First-principles data

tetragonal Cr₈N [P4₂/mnm] by r2SCAN → ħω_p 1.39 eV, RMS Fermi velocity 1.42 ×10⁵ m/s, product of electrical resistivity ρ and carrier mean free path λ 40.6 ×10⁻¹⁶ Ω m², smallest principal plasma frequency 1.35 eV, highest plasma frequency ω_p in any direction 1.41 eV, product of bulk resistivity and mean free path (ρ_0λ) along the optimal axis 39.5 ×10⁻¹⁶ Ω m²
rhombohedral Au₂CaGa [R3̄m] by r2SCAN → unscreened plasma energy of the conduction electrons 6.85 eV, minimum principal-axis bare plasma energy ħω_p,min 4.49 eV, energy of the lowest plasmon mode 2.98 eV, width of the transparent window on the high-energy side of the plasmon 0.00 eV, localized surface plasmon resonance quality factor −ε_1/ε_2 at 633 nm 1.7, α_s (opaque sample) 29 %